{"compound": "amorphous phase of In-Ga-Zn-O with 1:4:1 cation stoichiometry", "system": "O atom (bonded to 3 Ga; 3.35 Å from the defect) at an O vacancy holding one H (charge +1; as H on metal; the missing O was bonded to 1 In and 2 Ga; nearest metals Ga at 2.1 Å, In at 2.5 Å, Ga at 2.6 Å, Ga at 3.2 Å and Ga at 3.4 Å)", "method": "DFT-r2SCAN", "remark": "such values missed their lab check; a learned potential made the glass", "C_Q (e²qQ/h) of ¹⁷O [MHz]": 4.40, "electric field gradient asymmetry parameter": 0.80}
{"compound": "unpassivated GaN(10-10) surface", "system": "etch step *GaBr + HBr(g) → *GaBr-Br + H (on 1 N), where Br is shared with Ga (HBr splitting its H-Br bond; once the site has reacted with 1 HBr), 0.99 nm² slab model", "method": "r²SCAN+rVV10", "remark": "not checked against measurements; a barrierless path may exist; the molecule first splits at other atoms; the saddle may be that of another motion", "Ea from an intermediate [eV]": 0.38, "E(TS) − E(separated reactants) [eV]": -0.64}
{"compound": "reaction Ti(CH3CH(CH3)O)(CH3C(CH3)O)* → Ti(CH3CH(CH3)O)* + CH3C(CH3)O* on Si/Ti-terminated Ti5Si3(0001)", "method": "rev-vdW-DF2", "remark": "this method puts whole depositions too far uphill; the program warned about an electronic state", "reaction energy relative to isolated adsorbed species, without coadsorbate interactions [eV]": 0.14}
{"compound": "breakdown of SiF3CH3 already adsorbed on platinum (111) into CH3* and SiF3*", "method": "RPBE//rev-vdW-DF2", "transition-state energy relative to the gas-phase reactant [eV]": 1.89}
{"compound": "the reaction MoH2Cp2* → MoH2(Cp)* + (Cp)* on Si-terminated tetragonal MoSi2(112) precovered with 3.0 (Cp) per nm²", "system": "1.65 nm² cell", "method": "rev-vdW-DF2", "remark": "the saddle has no imaginary mode on a rigid slab; the search may have missed a lower arrangement of the layer; a lower path may have been missed; DFT didn't follow the whole path", "stretched Mo-C bond length in the TS geometry (bond breaking) [angstrom]": 3.83, "q_ads(TS), net Bader charge [e]": -0.38, "zero-point energy contribution to the forward activation barrier [eV]": -0.15}
{"compound": "H/1H-WSe2 (one H atom, free-standing monolayer, one top-side V_Se)", "method": "transition-state theory on r²SCAN+rVV10", "remark": "not checked against measurements; the highest hop lies on one face, not in the crossing; rough, by a factor of ten or more; no tunnelling", "log10 of the hopping rate through the sheet in s⁻¹ from the landing site of a guest approaching from above, 25 °C": -28.1, "log10 of the prefactor for crossing the barrier through the sheet in s⁻¹ (from where it lands from above, 25 °C)": 13.0, "log10 of the hopping rate through the sheet in s⁻¹ from the landing site of a guest approaching from above, 400 °C": -5.0, "log10 of the prefactor for crossing the barrier through the sheet in s⁻¹ (from where it lands from above, 400 °C)": 13.2}
{"compound": "clean TiN(100) slab", "system": "surface Ti atom (bonded to 5 N, and to Si of the adsorbate; level with the adsorbate-free surface's top heavy atom) beside the adsorbed product of the step SiH4 → SiH3* + H*, adsorbate coverage of 0.86 per nm²", "method": "RPBE ΔSCF on r²SCAN+rVV10 geometries", "remark": "its lab check passed, but had no case like this; the program warned about the relaxation's electronic state; the product may have lower forms", "Ti 2p3/2 binding energy shift relative to the substrate peak [eV]": 0.08}
{"compound": "perovskite SrTiO3:Pb (4 Pb_Sr per 8 f.u.)", "system": "one special quasirandom structure, stress-free", "method": "r²SCAN+rVV10", "remark": "not checked against measurements", "relative energy ΔE referenced to 0.5 perovskite SrTiO3 and 0.5 perovskite PbTiO3 [meV per formula unit]": 18.8}
{"compound": "dissociation of adsorbed SiH3 into SiH2* and H* on the Ru/Si-terminated (110) surface of CsCl-type RuSi at an extra Si precoverage of 14.4 nm⁻²", "system": "lateral cell area: 0.97 nm²", "method": "harmonic transition-state theory on RPBE//rev-vdW-DF2", "remark": "the surface itself rearranges; the barrier may be too high, as the path starts above the reactants' lowest state", "log10(kf/s⁻¹) at 200 °C": 0.0, "log10(kf/s⁻¹) at 300 °C": 2.0, "log10(kf/s⁻¹) at 400 °C": 3.4, "log10 of the reverse rate constant in s⁻¹ at 300 °C, per site at unit coverages": 4.3}
{"compound": "aqueous [La(SO4)(OH)(H2O)6] complex", "system": "distorted dodecahedral, singlet, ligand bound by 1 sulfuryl O; ligand, in any protonation state: sulfate", "method": "ωB97M-V/SMD//B3LYP-D4 with no outer waters", "IAO charge on La [e]": 1.69, "IAO fragment charge of the SO4 ligand [e]": -1.59, "average IAO charge per water ligand [e]": 0.09, "IAO charge on the hydroxide ligand [e]": -0.61, "IAO partial charge of the most positively charged hydrogen atom [e]": 0.428}
{"compound": "a Ga dangling bond (backed by three N) near the interface of SiO2 on the polar faces of Al0.25Ga0.75N", "system": "0.6 Å into the Al0.25Ga0.75N from interface 1, the metal face, (0001), of Al0.25Ga0.75N against SiO2, total charge 0, reaction: Ga-H + HF → Ga-F + H2", "method": "HISS", "remark": "one path at one site in one model; may include a change elsewhere in the stack; not checked against measurements", "reaction energy from isolated reactants to isolated products [eV]": -0.60}
{"compound": "interface between SiO2 and Si(001)", "system": "Si dangling bond (backed by three Si, a centre of the Pb family) near the interface, 0.9 Å into the Si from interface 1, total charge 0, reaction: Si• + H2 → Si-H + H", "method": "HISS", "remark": "one path at one site in one model; the released atom ends up bonded, not free; the same calculation in HSE06 missed its lab check", "activation barrier in the forward direction [eV]": 0.66}